## rearranged form of bare monoclinic HfO2(001), then modified (added HCl: 11.4 per nm²), recoil ejection of H2O from the surface, single 1.796 eV recoil event, entire H2O fragment knocked perpendicularly away from the surface, initially held by 1 O–Hf bond with its O atom 2.31 Å lower than the highest atom, lateral cell area 1.06 nm², 0 K
r2SCAN molecular dynamics results
remark: may be off, as the trajectory didn't conserve energy well
magnetic moment summed over the atomic spheres of the H2O at 161.8 fs: 0.00 μ_B

## HCl-modified a-InGaZnO4 (6.0 HCl per nm² added to the bare surface), recoil ejection of H2O from the surface, single 2.936 eV recoil event, entire H2O fragment knocked perpendicularly away from the surface, initially held by 1 O–Ga bond with its O atom 1.87 Å lower than the highest atom, lateral cell area 1.16 nm², 0 K
r2SCAN molecular dynamics results
remark: may be off, as the trajectory didn't conserve energy well; a learned potential made the glass
magnetic moment summed over the atomic spheres of the H2O at 140.8 fs: 0.00 μ_B
magnetic moment summed over the atomic spheres of the H2O at 169.3 fs: 0.00 μ_B
magnetic moment summed over the atomic spheres of the H2O at 197.8 fs: 0.00 μ_B